Computed values

| compound | symmetry | theory | magnetic moment per atom [μ_B/atom] |
|---|---|---|---|
| AlSi | P2/m | r²SCAN | 0.00 |